When Sr3Au4Si4 [Immm] is calculated with r2SCAN, the permittivity at 633 nm (ε1) is -0.19 and the permittivity at 633 nm (ε2) is 10.